Computed values

FeLi2Se2 [Ibam] | r2SCAN+rVV10 | site magnetic moment (max.) 3.28 Bohr magnetons | μ0M 0.00 T | E(lowest non-FM order) − E(FM) -31 meV per magnetic atom
PbY [P4/mmm] | DFT-r2SCAN | heat of formation -0.58 eV/atom
GaSe3S3Br3 [C2/m] | r2SCAN+D4 | total magnetic moment per atom 0.00 μB per atom
RuLi2O4 [Pc] | DFT-HSE06 | calculated bandgap energy 2.60 eV